With GGA-PBEsol, we obtain for molybdenum iron boride [P4/mbm] a density of states within about 0.2 eV of the Fermi level of 0.527 states/eV per atom, a spin polarisation near the Fermi level of -37.41 % and a largest spin moment on one atom of 1.600 μB. With r2SCAN+rVV10, we obtain for MoPtSe$_4$ [C2/m] a density of states within about 0.2 eV of the Fermi level of 0.511 states/eV per atom. With r²SCAN, we obtain for TiCu4 [I4/m] (+4.5% biaxial strain in the (001) plane, other dimensions held) a density of states within about 0.2 eV of the Fermi level of 0.504 states/eV per atom and a mean in-plane stress, positive in tension of 11.43 GPa. With WC, we obtain for Ba2HfFeO6 [Fm-3m] a density of states within about 0.2 eV of the Fermi level of 0.401 states/eV per atom, a spin polarisation near the Fermi level of -99.98 % and a largest spin moment on one atom of 1.642 μB. Calculations on NiCu$_2$Co$_3$ [C2/m] with GGA-PBEsol yield a density of states within about 0.2 eV of the Fermi level of 0.988 states/eV per atom, a spin polarisation near the Fermi level of -66.40 % and a largest spin moment on one atom of 1.640 μB. With HSE, we obtain for SnPt$_6$Co [P4/mmm] a density of states within about 0.2 eV of the Fermi level of 0.354 states/eV per atom, a spin polarisation near the Fermi level of -13.16 % and a largest spin moment on one atom of 2.535 μB. With r²SCAN, we obtain for V3Mo3Sb2 [R32] a density of states within about 0.2 eV of the Fermi level of 0.624 states/eV per atom. With r²SCAN, we obtain for Hg$_2$RaP$_2$ [P$\bar{3}$m1] a density of states within about 0.2 eV of the Fermi level of 0.060 states/eV per atom.